adsorbed N$_2$H$_4$ on amorphous HfO$_2$ at an OH coverage of 6.7 groups per nm², molecular adsorbate, areal density 0.84 nm⁻² by HSE06-D3//r²SCAN+rVV10 (remark: not checked against measurements; one small patch, and a learned potential made the glass) -> electronic adsorption energy ΔE$_{ads}$, exothermic negative -1.39 eV
tetragonal (P42/nmc) ZrO2 with V on 12.5% of the cation sites and compensating vacancies on 3.12% of the cation sites, stress-free, one quasi-random Zr27V4O64 cell by r²SCAN+rVV10 (remark: the tetragonal cell is distorted, and is tetragonal only on average) -> CN_eff(V) 4.1, average bond length of V 1.758 Å, CN_eff(Zr) 6.4, average bond length of Zr 2.135 Å, CN_eff(O) 2.7, average bond length of O 2.043 Å
wurtzite AlN alloyed with Mg and Ta at 25% and 12.5% of the cation sites, respectively, (0001) growth plane, +2% biaxial strain, one quasi-random Al$_{30}$Mg$_{12}$Ta$_6$N$_{48}$ simulation cell, free of domain walls by DFT-r2SCAN (remark: not checked against measurements) -> elastic constant C$_{11}$ 283 GPa, elastic constant C$_{12}$ 109 GPa, elastic constant C$_{13}$ 109 GPa, elastic constant C$_{33}$ 175 GPa, elastic constant C$_{44}$ 105 GPa
ZnEt2 adsorbed on hydroxylated α-Al2O3(0001), with 15.3 bridging OH per nm², molecular adsorbate, areal density 0.73 nm⁻² by ωB97M-V//r²SCAN+rVV10 (remark: not checked against measurements) -> electronic adsorption energy ΔE$_{ads}$, exothermic negative -0.90 eV
reaction HN(CH3)2* → N(CH3)2* + H* on Si-terminated tetragonal MoSi2(112) precovered with 2.4 N(CH3)2 per nm², supercell area of 1.24 nm² by rev-vdW-DF2 (remark: not checked against measurements) -> ΔE$_r$ (each adsorbed species calculated separately) -0.16 eV
a-InGaZnO$_4$ at a low density of 4.75 g/cm³, O atom (neighbours Ga at 1.83 Å (which has 4 O), Zn at 1.96 Å (4 O), In at 2.11 Å (3 O); 1.76 Å from the defect) at an O vacancy (charge +1; the missing O was bonded to 1 In, 1 Ga and 2 Zn; nearest metals Zn at 2.1 Å, Ga at 2.2 Å, In at 2.4 Å, Zn at 2.9 Å and Zn at 2.9 Å) by LAK on r²SCAN geometries (remark: a learned potential made the glass; this form is never the stable one in HSE06) -> s-orbital spin population in the atom's PAW sphere 0.008 electrons, atomic p spin population (PAW sphere) 0.058 electrons
amorphous ternary oxide containing indium and zinc in a mole ratio of 2 to 1, In atom (bonded to 6 O; 2.85 Å from the defect) at interstitial H (charge +1; as a hydroxyl; nearest metals Zn at 2.7 Å, In at 2.7 Å, In at 2.9 Å, Zn at 3.0 Å and In at 3.2 Å) by DFT-r2SCAN (remark: such values missed their lab check, which had only other elements; a learned potential made the glass) -> nuclear quadrupole interaction constant C_Q(¹¹⁵In) 192 MHz, EFG tensor asymmetry 0.89
O vacancy near the SiO$_2$/4H-SiC interface on the polar basal-plane faces, 4.0 Å into a-SiO$_2$ from interface 1, SiO$_2$/4H-SiC(0001) (Si face), 2 Si neighbors by DFT-r2SCAN (remark: one site in one model; a nearby site is lower; a lower state of another sort isn't counted; the same calculation in HSE06 missed its lab check) -> effective correlation energy U_eff at charge state +1 0.09 eV